TiSiP2TeO12 (P-1, #2) | r²SCAN+U+rVV10 | ΔHf -2.34 eV per atom
Ti2Ru3O10 (Cmmm, #65) | DFT-r2SCAN | ΔHf -2.02 eV per atom
kullerudite (NiSe2) | DFT-r2SCAN | ΔHf -0.32 eV per atom; vs experiment: NiSe2 (Pa-3): formation enthalpy = -26 kcal/mol (298 K)
CoNiB (P4/mbm, #127) | DFT-r2SCAN | ΔHf -0.22 eV per atom
ScFe (Pm-3m, #221) | DFT-r2SCAN | ΔHf 0.12 eV per atom
KPt4 (P63/mmc) | DFT-r2SCAN | ΔHf 0.00 eV per atom
CdNiSi2O6 (C2/c, #15) | r²SCAN+U | ΔHf -2.41 eV per atom
Ag3CuAl4Si4S16 (P-4, #81) | DFT-HSE06 | ΔHf -0.83 eV per atom
Ir3CdSn4 (Pmn21) | DFT (LDA) | ΔHf -0.15 eV per atom
PbAs2O6 (P21/m, #11) | DFT-r2SCAN | ΔHf -1.32 eV per atom
Hf3N4 (Cmcm, #63) | DFT-r2SCAN | ΔHf -1.85 eV per atom
NiPbGe (Cmcm, #63) | DFT-r2SCAN | ΔHf -0.10 eV per atom
NpB2C (R-3m, #166) | DFT-r2SCAN | ΔHf -0.51 eV per atom
Ti7Al3B20 (Pmmm, #47) | DFT-r2SCAN | ΔHf -0.77 eV per atom
CuV2O6 (P-1) | r²SCAN+U+rVV10 | ΔHf -1.94 eV per atom
Hf4Zr5 (P63/mmc, #194) | DFT-PBEsol | ΔHf 0.00 eV per atom
CsY2CuSe4 (Cmcm) | r²SCAN+rVV10 | ΔHf -1.76 eV per atom
MnVW6Se16 (Amm2, #38) | r²SCAN+rVV10 | ΔHf -0.61 eV per atom
NaSc3Ti6Ta4NS25 (P3, #143) | DFT-r2SCAN | ΔHf -1.48 eV per atom
Lu5Si4 (P21/c, #14) | DFT-r2SCAN | ΔHf -0.79 eV per atom
Ba2LaO3 (Immm, #71) | DFT-r2SCAN | ΔHf -2.87 eV per atom
Ca2NiPdGe2 (P-4m2, #115) | DFT-r2SCAN | ΔHf -0.62 eV per atom
Ca17HgSb6(BO3)6 (P31m, #157) | r²SCANh | ΔHf -2.55 eV per atom
Zr4Ta4N11 (P-1, #2) | DFT-r2SCAN | ΔHf -1.40 eV per atom